Task: estimate the HSE06 fit to orders result for ZnFeRhO4 (Imma) (transition: Néel).
Answer: HSE06 Weiss constant from a fit to ordered spin states 37 K

Q: What does HSE06 fit to orders give for Magnéli phase tetravanadium heptoxide (transition: Néel)?
A: The HSE06 Weiss constant from a fit to ordered spin states is -29 K.
When it is measured, the Curie-Weiss temperature is -20 K (fit above the metal-insulator transition).